Simulation summary

LaO(OH) (P21/m) was studied in r2SCAN shifted to the HSE06 gap, where its long-wavelength refractive index equals 1.86, its electronic contribution to the dielectric constant equals 3.46, its RI at 589 nm equals 1.89, its Δn(λ → ∞) equals 0.045, its birefringence value (Δn) at λ = 589 nm equals 0.047 and its Abbe coefficient equals 43. In the lab, LaO(OH) (P21/m) shows a refractive index of 1.798 (at 589 nm) and a size of the birefringence of 0.006 (at 589 nm).
Within r2SCAN+rVV10 shifted to the HSE06 gap, tetragonal ordered Mg<sub>0.25</sub>Cd<sub>0.25</sub>Zn<sub>0.5</sub>Se (I-42m, #121) is found to have a long-wavelength refractive index of 2.37, an electronic contribution to the dielectric constant of 5.62, a RI at 589 nm of 2.54, a Δn(λ → ∞) of 0.004, a birefringence value (Δn) at λ = 589 nm of 0.009 and an E<sub>onset</sub> (direct absorption, α = 1/μm) of 2.47 eV.
Within r2SCAN+rVV10 shifted to the HSE06 gap, tetragonal C<sub>24</sub>H<sub>20</sub>BRb (RbBPh4) (I-42m, #121) is found to have a long-wavelength refractive index of 1.76, an electronic contribution to the dielectric constant of 3.09, a RI at 589 nm of 1.81, a Δn(λ → ∞) of 0.076, a birefringence value (Δn) at λ = 589 nm of 0.086 and an Abbe coefficient of 22.
monoclinic Ba<sub>2</sub>Ca<sub>3</sub>Bi<sub>4</sub> (P2<sub>1</sub>/c, #14) was studied in r2SCAN+rVV10 shifted to the HSE06 gap, where its long-wavelength refractive index equals 3.67, its electronic contribution to the dielectric constant equals 13.5, its RI at 589 nm equals 3.50, its Δn(λ → ∞) equals 0.621, its birefringence value (Δn) at λ = 589 nm equals 0.652 and its E<sub>onset</sub> (direct absorption, α = 1/μm) equals 0.88 eV.
Within r2SCAN shifted to the HSE06 gap, elpasolite K<sub>2</sub>NaCuF<sub>6</sub> is found to have a long-wavelength refractive index of 1.50, an electronic contribution to the dielectric constant of 2.26, a RI at 589 nm of 1.53, an Abbe coefficient of 30, an E<sub>onset</sub> (direct absorption, α = 1/μm) of 4.27 eV and a theoretical absorption onset energy minus bandgap of 0.10 eV.
Within r2SCAN shifted to the HSE06 gap, LiTlBi2O6 (R3) is found to have a long-wavelength refractive index of 2.53, an electronic contribution to the dielectric constant of 6.39, a RI at 589 nm of 3.37, a Δn(λ → ∞) of 0.046, a birefringence value (Δn) at λ = 589 nm of 0.010 and an E<sub>onset</sub> (direct absorption, α = 1/μm) of 1.96 eV.
tetragonal SrHfO<sub>3</sub> (strontium hafnium oxide) (P4mm, #99) was studied in r2SCAN shifted to the HSE06 gap, where its long-wavelength refractive index equals 1.95, its electronic contribution to the dielectric constant equals 3.78, its RI at 589 nm equals 1.98, its Δn(λ → ∞) equals 0.000, its birefringence value (Δn) at λ = 589 nm equals 0.000 and its Abbe coefficient equals 43.
C19H16N2O (P-1) was studied in r2SCAN+rVV10 shifted to the HSE06 gap, where its long-wavelength refractive index equals 1.82, its electronic contribution to the dielectric constant equals 3.30, its RI at 589 nm equals 1.88, its Δn(λ → ∞) equals 0.327, its birefringence value (Δn) at λ = 589 nm equals 0.410 and its Abbe coefficient equals 15.